Simulation summary

PET-OMat-S+D3(BJ) (machine-learned potential) run on titanium(IV) selenide, atomically thin sheet, two layers, turned 180°, Se over Se finished: interlayer binding energy of the bilayer = 0.294 J/m²
PBE+D3(BJ) run on lead diiodide, atomically thin sheet, two layers, parallel, I over a deeper I finished: interlayer binding energy of the bilayer = 0.193 J/m²
DFT-LDA run on SnBiSbS₄, atomically thin sheet, two layers, parallel, S over Sb finished: interlayer binding energy of the bilayer = 0.238 J/m²
PET-OMat-S+D3(BJ) (machine-learned potential) run on Ga2SeS, sheet, two layers, turned 180°, S over Se finished: interlayer binding energy of the bilayer = 0.186 J/m²